α-Li2O | r2SCAN meta-GGA | magnetization M: 0.00 μ_B/atom
antiperovskite Mg3AsN | r2SCAN+rVV10 | magnetization M: 0.00 μ_B/atom
defect chalcopyrite In2HgTe4 | r2SCAN+rVV10 | magnetization M: 0.00 μ_B/atom
Ga3As2SCl (space group Pmn2_1, orthorhombic) | vdW-DF3-opt2 | magnetization M: 0.00 μ_B/atom
K3B2H8Cl (space group P-3m1, trigonal) | r2SCAN+rVV10 | magnetization M: 0.00 μ_B/atom
Ca6La6O27B8 (space group Cm, monoclinic) | r2SCAN meta-GGA | magnetization M: 0.00 μ_B/atom
Na5C2N7 (space group I4/mmm, tetragonal) | r2SCAN meta-GGA | magnetization M: 0.00 μ_B/atom
ordered Mg0.5Zn0.5Pd (space group I4/mmm, tetragonal) | r2SCAN meta-GGA | magnetization M: 0.00 μ_B/atom
PbTl2Ca (space group I4/mmm, tetragonal) | DFT (PBEsol) | magnetization M: 0.00 μ_B/atom
Rh2Mg4H11 (space group P4mm, tetragonal) | r2SCAN meta-GGA | magnetization M: 0.00 μ_B/atom
Al3ZnPd4 (space group Im-3m, cubic) | DFT (PBEsol) | magnetization M: 0.00 μ_B/atom
La2O2Te (space group I4/mmm) | r2SCAN+rVV10 | magnetization M: 0.00 μ_B/atom